DFT results

An ultrathin sheet of ordered Bi₃SbSe₃.₅S₂.₅ was studied in PBE (remark: doubtful: it includes the strain energy of another functional's geometry), where its energy of mixing from Bi3SbSe6 and Bi3SbS6 as such sheets equals 5.453 meV/atom.